Calculated properties

- monoclinic HfO2 (space group P21/c), vacancy of Hf, charge +1, spin 1/2, about C1 symmetry, nucleus: Hf with 7 O at 2.01 to 2.36 Å, 2.1 Å from the atom with the most spin: HSE06 (remark: a lower, rearranged state exists; the state is in doubt; the isotropic part lacks core polarization) ¹⁷⁷Hf isotropic hyperfine parameter a_iso -33.8 MHz, dipolar ¹⁷⁷Hf hyperfine coupling constant T (A∥ = a_iso + 2T) 1.01 MHz